Computed values

Cr-doped Σ11 (113)[1-10] symmetric tilt grain boundary in bcc Mo, solute on the Mo site 1.5 Å away from the interface plane, boundary area of 0.99 nm² per solute atom; r²SCAN (remark: this method missed its lab check); segregation energy relative to a substitutional site in bulk Mo (negative = favorable segregation): -0.36 eV